Calculations on WReSSe₃ (P3m1, no. 156) with LDA yield a total magnetic moment per atom of 0.00 μB per atom. With AM05, we obtain for PtNi₂ (P-3m1, no. 164) a total magnetic moment per atom of 0.56 μB per atom.